We ran HSE on Mo_Cr in cubic CrRh7 (space group Fm-3m) (sublattice concentration 1/4) (remark: doubtful) and found that its total spin moment per cell is 8.745 μB.